Simulation summary

Q: What does r2SCAN+rVV10 give for one Ti atom adsorbed on clean p(2×2)-reconstructed Si(100) with asymmetric dimers?
A: The distance to the nearest Si atom (at the easiest hop's saddle) is 2.48 Å, the height above the clean surface's outermost atom (at the easiest hop's saddle) is 1.22 Å, the Bader charge (at the easiest hop's saddle) is 0.99 e and the magnitude of its Hirshfeld spin moment (at the easiest hop's saddle) is 1.84 μB.